* fluorinated α-Al2O3(0001), θ(F) = 10.2 nm⁻², reaction Al* + 3 F* + NH3(g) → Al vacancy + AlF2(NH2)(g) + HF(g) at a top Al atom (originally bonded to 3 F and 3 O), 1.37 nm² supercell with the surface rebuilt: RPBE//r2SCAN+rVV10 (remark: r2SCAN+rVV10 missed its lab check on which materials etch; the surface has many rebuilt forms, and lower ones may exist) overall ΔE per removed atom 3.63 eV
* zinc-blende GaP, P_Ga defect, net spin moment: 0 μB for charge 0, 1 μB for charge -1: r²SCAN (remark: such values missed their lab check) structural relaxation energy of the q = 0 state from the atomic positions of the q = -1 state 0.28 eV, Huang–Rhys factor for lattice relaxation after the charge-state change -1 → 0, evaluated in charge state 0 11, effective phonon energy ħΩ in charge state 0, along the 0/-1 configuration coordinate 23 meV, structural relaxation energy of the q = -1 state from the atomic positions of the q = 0 state 0.25 eV, Huang–Rhys factor for lattice relaxation after the charge-state change 0 → -1, evaluated in charge state -1 11, effective phonon energy ħΩ in charge state -1, along the 0/-1 configuration coordinate 22 meV
* monoclinic ZrO2 (P21/c), Au on Zr's site, charge +2, spin 1/2, about C1 symmetry, nucleus: O with 1 Au at 2.04 Å and 3 Zr at 2.19 to 2.42 Å, 2.71 Å from the atom with the most spin: HSE ¹⁷O hyperfine coupling (A_xx + A_yy + A_zz)/3 -4.08 MHz, electron–nuclear dipolar coupling constant T for ¹⁷O (A∥ = A_iso + 2T) -4.45 MHz, nuclear quadrupole coupling constant of ¹⁷O -8.34 MHz, quadrupolar asymmetry parameter η_Q 0.19, local spin population from Voronoi analysis 0.024 electrons, s-projected spin magnetization within the atom's PAW sphere 0.001 electrons
* elementary step CH3CH2OH* → CH3CH2O* + H* on EtCp-covered Rh(111) (1.9 EtCp nm⁻²), supercell area of 1.57 nm²: harmonic transition-state theory on RPBE//rev-vdW-DF2 (remark: any barrier to entering the layer is left out) log10 of the reactive sticking coefficient at 300 °C, neglecting site blocking by the layer -11.8
* S adsorbed on clean Ag(111), coverage 1.2 nm⁻², removal of one surface atom as Ag(g), 0.86 nm² supercell: RPBE//r2SCAN+rVV10 (remark: not checked against measurements; an upper bound) lowest removal energy found among the sites, with any ligands supplied by the surface 2.20 eV
* amorphous 2:3:1 indium-gallium-zinc oxide, O atom (bonded to 2 Ga and 2 Zn; to 2 Ga and 1 Zn without the defect; 2.54 Å from the defect) at interstitial H (charge -1; as H on metal; nearest metals Ga at 1.5 Å, Ga at 2.5 Å, Ga at 2.7 Å, In at 2.9 Å and In at 3.2 Å): HSE06 on r2SCAN geometries (remark: such values missed their lab check; a learned potential made the glass; usually not the lowest form at this charge) ¹⁷O quadrupole coupling constant (C_Q) -4.58 MHz
* 4H-SiC, (P_Si–Be_Si) defect complex, 4H polytype, charge 0, spin 1/2, on the hexagonal site of Si and the quasi-cubic site of Si, about C1 symmetry, nucleus: Si with 4 C at 1.86 to 1.90 Å, 1.86 Å from the atom with the most spin, the 3rd highest in isotropic coupling's size of 3 such: PBEsol on HSE06 geometries (remark: the isotropic part lacks core polarization) isotropic hyperfine constant a(²⁹Si) 16.6 MHz, A_dip(²⁹Si) (A∥ = A_iso + 2A_dip) -0.11 MHz
* Al3Ni2 (P-3m1), C_i defect, other low-lying C configuration, 5 Al nearest neighbours, Ni atoms displaced from ideal positions, 0.71 Å to nearest ideal Ni site: r²SCAN (remark: not checked against measurements) relative energy E_rel with respect to the site most favoured by r2SCAN (C with 1 Ni and 4 Al neighbours, no zero-point correction) 0.10 eV
* the N-terminated rock-salt TaN(111) / C54 TiSi2(001) junction, listed from the bottom up, matched at 7:3 surface cells, strained by up to 0.3%, each crystal's close-packed rows turned from the last one's by 18°, with a the shortest axis and c the longest: RPBE (remark: the same calculation in r2SCAN missed its lab check; an idealized interface; a layer is distorted or partly rebuilt; counted to the lower form of the bare face) TiSi2-on-TaN work of adhesion 1.03 J/m2
* first TS in the Sc-O bond-breaking reaction of HF2⁻(aq) with the Sc2O3 model cluster ScCl2(H2O)-OSc(OH)2(H2O), 3 further explicit waters, etchant at 1 mol/L, a path on which the metal first binds the new group; at this point: Sc-F forms: B3LYP-D4/C-PCM Sc(central)–O(leaving) bond length 2.065 Å, imaginary frequency magnitude 60 cm^-1, Sc-F distance (forming bond) 3.485 Å, angle between the forming bond and the leaving-group bond 88 degrees
* clean (001)-oriented monoclinic HfO2 surface, N atom (bonded to 2 C and Hf) of intact adsorbed HfCp(NMe2)3, adsorption density 0.95 nm⁻²: HSE06 ΔSCF on r2SCAN+rVV10 geometries (remark: not checked against measurements; the surface is metastable, as it has a lower form; partly dissociated, with a bond stretched by over 18%; a bond of the surface opens) core-level N 1s binding-energy shift relative to N bonded to 2 C and Hf in gaseous HfCp(NMe2)3, a mean over 3 such atoms -0.28 eV
* o-Hf0.5Zr0.5O2(100)/a-SiO2 heterostructure, O atom (bonded to 1 Al at 1.74 Å and 1 Zr at 1.89 Å with an angle of 127°; bonded to the added Al; 0.5 Å into the orthorhombic Hf0.5Zr0.5O2 from the interface) at an O vacancy with 2 Al in place of Hf and Zr beside it (charge 0; 1.1 Å into the orthorhombic Hf0.5Zr0.5O2 from the interface) in a stack: HSE06 ΔSCF (remark: atoms' shifts narrowly missed their lab check; one small model of the interface; the alloy is an ordered stand-in) ΔE_B(O 1s) relative to the mean defect-free o-Hf0.5Zr0.5O2 line -0.87 eV